Formula  Case  Functional  Remark  Result
two-atom system of uncharged Na and Co in free space  lowest electronic state found, relative to the separate atoms  scalar-relativistic ωB97M-V  not checked against measurements  V(r = 1.6 Å) 3.316 eV; V(r = 1.8 Å) 1.153 eV; V(r = 2 Å) 0.033 eV; V(r = 2.2 Å) -0.553 eV
two-atom system of uncharged Al and Au in free space  lowest electronic state found, relative to the separate atoms  scalar-relativistic CCSD(T)  not checked against measurements  V(r = 0.6 Å) 836.0 eV; V(r = 0.7 Å) 496.8 eV; V(r = 0.8 Å) 308.9 eV; V(r = 0.9 Å) 196.4 eV; V(r = 1 Å) 124.7 eV; V(r = 1.1 Å) 78.68 eV
two-atom system of uncharged Be and Co in free space  lowest electronic state found, relative to the separate atoms  scalar-relativistic LDA  not checked against measurements  V(r = 0.8 Å) 39.36 eV; V(r = 0.9 Å) 22.01 eV; V(r = 1 Å) 12.58 eV; V(r = 1.1 Å) 6.986 eV; V(r = 1.2 Å) 3.187 eV; V(r = 1.3 Å) 0.808 eV
two-atom system of uncharged Na and Os in free space  lowest electronic state found, relative to the separate atoms  scalar-relativistic MP2  not checked against measurements; lacks spin-orbit coupling, which matters here  V(r = 1.5 Å) 11.46 eV; V(r = 1.6 Å) 7.915 eV; V(r = 1.8 Å) 3.350 eV; V(r = 2 Å) 1.015 eV; V(r = 2.2 Å) -0.148 eV; V(r = 2.4 Å) -0.679 eV
an isolated pair of neutral Ti and Cu atoms  lowest electronic state found, relative to the separate atoms  scalar-relativistic ωB97M-V  not checked against measurements  V(r = 1.1 Å) 45.19 eV; V(r = 1.2 Å) 28.07 eV; V(r = 1.3 Å) 17.47 eV; V(r = 1.4 Å) 10.94 eV; V(r = 1.5 Å) 6.850 eV; V(r = 1.6 Å) 4.224 eV
two-atom system of uncharged As and Os in free space  lowest electronic state found, relative to the separate atoms  scalar-relativistic CCSD(T)  not checked against measurements; lacks spin-orbit coupling, which matters here  V(r = 1 Å) 194.5 eV; V(r = 1.1 Å) 122.4 eV; V(r = 1.2 Å) 76.55 eV; V(r = 1.3 Å) 47.65 eV; V(r = 1.4 Å) 28.93 eV; V(r = 1.5 Å) 16.30 eV
two-atom system of uncharged As and Bi in free space  lowest electronic state found, relative to the separate atoms  scalar-relativistic PBE0  not checked against measurements; lacks spin-orbit coupling, which matters here  V(r = 1.1 Å) 150.0 eV; V(r = 1.2 Å) 96.53 eV; V(r = 1.3 Å) 62.64 eV; V(r = 1.4 Å) 40.53 eV; V(r = 1.5 Å) 25.77 eV; V(r = 1.6 Å) 15.77 eV
two-atom system of uncharged Zn and Ir in free space  lowest electronic state found, relative to the separate atoms  scalar-relativistic ωB97M-V  not checked against measurements; lacks spin-orbit coupling, which matters here  V(r = 1 Å) 168.5 eV; V(r = 1.1 Å) 105.3 eV; V(r = 1.2 Å) 66.51 eV; V(r = 1.3 Å) 42.41 eV; V(r = 1.4 Å) 26.98 eV; V(r = 1.5 Å) 16.96 eV